First-principles data

At the HISS level, V_O near the orthorhombic Hf0.5Zr0.5O2(100)/amorphous SiO2 interface (0.3 Å into the orthorhombic Hf0.5Zr0.5O2 from interface 2, at a site bonded to 1 Hf + 1 Si + 1 Zr) (remark: one site in one model; the defect moves or rebonds away from this site; the same calculation in HSE06 missed its lab check) shows a defect charge transition energy (+2/0) above the valence band edge of orthorhombic Hf0.5Zr0.5O2 of 4.52 eV.